Q: What does r²SCAN with hybrid band edges give for amorphous Ba0.6La0.4O1.2 on InGaAs2 (remark: a learned potential made the glass; this method failed its lab check)?
A: The electron injection barrier is 1.946 eV and the hole injection barrier is 1.646 eV.